## CaY2ZrO6 in R3, #146
B1WC results
calculated minimum direct band gap: 6.206 eV

## PdSBr in C2/m, #12, +1.5% (001) biaxial strain
HSE results
calculated minimum direct band gap: 1.814 eV

## Cs3NbO4 in Imm2
HSE results
calculated minimum direct band gap: 4.775 eV

## OF2 in Pnma, #62, 6 GPa
r²SCAN results
calculated minimum direct band gap: 2.969 eV